Computed values

We ran r²SCAN on ordered ScTa0.5Nb0.5O4 (No. 3) (uniaxial strain ε = -0.75% along [001]) and found that its energy difference ΔE with respect to the unstrained lattice is 0.470 meV per atom and its tension-positive uniaxial stress is -1.669 GPa.
We ran PET-OMAD-S (machine-learned potential) on ordered Hf0.5Zr0.5C (No. 123) (uniaxial strain ε = -1.5% along [100]) and found that its energy difference ΔE with respect to the unstrained lattice is 2.978 meV per atom and its tension-positive uniaxial stress is -5.201 GPa.
When Pb2TiSnO6 (P4mm) (-0.5% uniaxial strain along [001]) is calculated with GGA-PBEsol, the energy difference ΔE with respect to the unstrained lattice is 0.115 meV per atom and the tension-positive uniaxial stress is -0.403 GPa.
We ran PBEsol+D3 on Janus SnSSe (P3m1) (+2.4% uniaxial strain along [11-20]) and found that its energy difference ΔE with respect to the unstrained lattice is 4.013 meV per atom and its tension-positive uniaxial stress is 2.241 GPa.
We ran r²SCAN on CuAlCl4 (P2/m) (+2.4% uniaxial strain along [100]) (remark: doubtful: it includes the strain energy of another functional's geometry) and found that its energy difference ΔE with respect to the unstrained lattice is -1.868 meV per atom.
We ran PBE+D3(BJ) on Sb2STe2 (P3m1) (-3.6% biaxial strain in the (0001) plane) and found that its energy difference ΔE with respect to the unstrained lattice is 20.09 meV per atom and its average in-plane normal stress (+ tensile, − compressive) is -3.204 GPa.
When ordered Hf0.5Zr0.25Ti0.25O2 (No. 111) (under biaxial strain of -1% in the (001) plane) is calculated with PET-OMAD-S (machine-learned potential), the energy difference ΔE with respect to the unstrained lattice is 2.797 meV per atom and the average in-plane normal stress (+ tensile, − compressive) is -4.338 GPa.
We ran LAK on Ca3AsSb (No. 25) (+2% (001) biaxial strain, out-of-plane dimension fixed) and found that its energy difference ΔE with respect to the unstrained lattice is 7.101 meV per atom and its average in-plane normal stress (+ tensile, − compressive) is 1.430 GPa.
When VFe2Sn (I4/mmm) (+1% biaxial strain in the (100) plane) is calculated with SevenNet-l3i5 (machine-learned potential) (remark: doubtful), the energy difference ΔE with respect to the unstrained lattice is 0.873 meV per atom and the average in-plane normal stress (+ tensile, − compressive) is 1.056 GPa.
We ran PET-OMat-S (machine-learned potential) on a 2D sheet of TaMoSe4 (uniaxial strain of +2% in the sheet plane, transverse to the shortest primitive vector, no Poisson relaxation) and found that its energy difference ΔE with respect to the unstrained lattice is 2.978 meV per atom and its uniaxial stress (tension positive) is 1.441 N/m.
We ran PET-MAD-S 1.6 (machine-learned potential) on pyrite-type palladium diselenide (+1.6% (111) biaxial strain, out-of-plane dimension fixed) and found that its energy difference ΔE with respect to the unstrained lattice is 5.702 meV per atom and its average in-plane normal stress (+ tensile, − compressive) is 2.702 GPa.
We ran PET-OMat-S (machine-learned potential) on L10 NiCu (uniaxial strain ε = -0.5% along [110]) and found that its energy difference ΔE with respect to the unstrained lattice is 0.076 meV per atom and its tension-positive uniaxial stress is -0.459 GPa.
When ordered Mg0.5Cd0.5S (No. 160) (+3% (10-10) biaxial strain, out-of-plane dimension fixed) is calculated with MACE-MPA-0 (machine-learned potential), the energy difference ΔE with respect to the unstrained lattice is 15.64 meV per atom and the average in-plane normal stress (+ tensile, − compressive) is 3.181 GPa.
We ran rigid-ion Morse (force field) on SnGeO4 (Cmmm) (+1.6% uniaxial strain along [100]) and found that its energy difference ΔE with respect to the unstrained lattice is 3.082 meV per atom and its tension-positive uniaxial stress is 5.738 GPa.
We ran MACE-MPA-0 (machine-learned potential) on cubic perovskite BTO (uniaxial ε_[001] = +2%, ε_⊥ = 0) and found that its energy difference ΔE with respect to the unstrained lattice is 4.338 meV per atom and its tension-positive uniaxial stress is 5.112 GPa.
When silicon dioxide (No. 181) (uniaxial strain ε = +0.5% along [11-20]) is calculated with r²SCAN, the energy difference ΔE with respect to the unstrained lattice is 0.107 meV per atom and the tension-positive uniaxial stress is 0.658 GPa.
When CuRuRhNiAl4 (No. 25) (+2.25% [100]/[010] shear strain) is calculated with PET-MAD-S 1.6 (machine-learned potential), the energy difference ΔE with respect to the unstrained lattice is 2.593 meV per atom and the shear stress is 2.872 GPa.
When Al2PAs (Cm) (+1% uniaxial strain along [100], other dimensions held) is calculated with GFN1-xTB (tight binding), the energy difference ΔE with respect to the unstrained lattice is 0.830 meV per atom and the tension-positive uniaxial stress is 1.232 GPa.
We ran MACE-MPA-0+D3(BJ) (machine-learned potential) on RbLaS2 (No. 166) (uniaxial ε_[0001] = +1.6%, ε_⊥ = 0) and found that its energy difference ΔE with respect to the unstrained lattice is 1.481 meV per atom and its tension-positive uniaxial stress is 0.973 GPa.
When Ga5AlN4As2 (P3m1) (+2.25% shear strain between [0001] and [1-100]) is calculated with r²SCAN, the energy difference ΔE with respect to the unstrained lattice is 1.267 meV per atom and the shear stress is 1.236 GPa.
When KLaTi2O6 (No. 38) (+2.4% [001]/[100] shear strain) is calculated with SevenNet-l3i5+D3(BJ) (machine-learned potential) (remark: doubtful), the energy difference ΔE with respect to the unstrained lattice is 1.959 meV per atom and the shear stress is 2.204 GPa.
When MnTi2SnO6 (No. 146) (+1.5% (0001) biaxial strain, out-of-plane dimension fixed) is calculated with SevenNet-0 (machine-learned potential), the energy difference ΔE with respect to the unstrained lattice is 5.679 meV per atom and the average in-plane normal stress (+ tensile, − compressive) is 4.835 GPa.
When Ta2NbN3 (No. 155) (+1.6% (10-10) biaxial strain, out-of-plane dimension fixed) is calculated with LDA, the energy difference ΔE with respect to the unstrained lattice is 14.56 meV per atom and the average in-plane normal stress (+ tensile, − compressive) is 13.88 GPa.
We ran GGA-PBEsol on ordered GeS0.2Te0.8 (No. 8) (under biaxial strain of +2.4% in the (001) plane) and found that its energy difference ΔE with respect to the unstrained lattice is 5.945 meV per atom and its average in-plane normal stress (+ tensile, − compressive) is 1.640 GPa.
We ran GGA-PBE on ordered Hg0.5Zn0.5Se (No. 160) (+2.4% (11-20) biaxial strain, out-of-plane dimension fixed) and found that its energy difference ΔE with respect to the unstrained lattice is 9.463 meV per atom and its average in-plane normal stress (+ tensile, − compressive) is 2.464 GPa.
When Cs4SnS4 (No. 215) (under biaxial strain of +1.2% in the (001) plane) is calculated with PET-OMat-S (machine-learned potential), the energy difference ΔE with respect to the unstrained lattice is 0.639 meV per atom and the average in-plane normal stress (+ tensile, − compressive) is 0.201 GPa.
We ran PBE+D3(BJ) on As2Se3 (C2/m) (+2% uniaxial strain along [001]) and found that its energy difference ΔE with respect to the unstrained lattice is 1.310 meV per atom and its tension-positive uniaxial stress is 0.955 GPa.
We ran PET-OMAD-S (machine-learned potential) on TaWMo6 (No. 6) (under biaxial strain of +1% in the (001) plane) and found that its energy difference ΔE with respect to the unstrained lattice is 3.362 meV per atom and its average in-plane normal stress (+ tensile, − compressive) is 3.477 GPa.
We ran PET-OMat-S (machine-learned potential) on Co4Hf4Ge7 (I4/mmm) (+1% biaxial strain in the (001) plane, other dimensions held) and found that its energy difference ΔE with respect to the unstrained lattice is 3.617 meV per atom and its average in-plane normal stress (+ tensile, − compressive) is 3.760 GPa.
We ran r²SCAN on a 2D sheet of indium monoselenide (strained +3% along both in-plane axes) and found that its energy difference ΔE with respect to the unstrained lattice is 10.70 meV per atom and its mean normal membrane stress (tension positive) is 0.978 N/m.
When rhombohedral bismuth(III) selenide (+3% (0001) biaxial strain, out-of-plane dimension fixed) is calculated with GFN1-xTB (tight binding), the energy difference ΔE with respect to the unstrained lattice is 14.85 meV per atom and the average in-plane normal stress (+ tensile, − compressive) is 2.840 GPa.
When zinc blende mercuric selenide (under biaxial strain of -1.2% in the (001) plane) is calculated with GGA-PBEsol, the energy difference ΔE with respect to the unstrained lattice is 0.976 meV per atom and the average in-plane normal stress (+ tensile, − compressive) is -0.457 GPa.